According to LAK on r²SCAN geometries, an O atom (bonded to 1 In and 2 Ga; 2.85 Å from the defect) at interstitial H (charge -1; as a hydroxyl; nearest metals Ga at 2.5 Å, Ga at 2.6 Å, Zn at 2.6 Å, Ga at 2.8 Å and Zn at 2.9 Å) in a-InGaZnO4 obtained at a quenching rate of 270 K ps⁻¹ (remark: such values missed their lab check; a learned potential made the glass; it may ionize in a larger cell; metals trap two of the electrons, and in HSE06 such forms are almost never as stable as charge +1) has a quadrupole coupling C_Q of ¹⁷O of 4.32 MHz.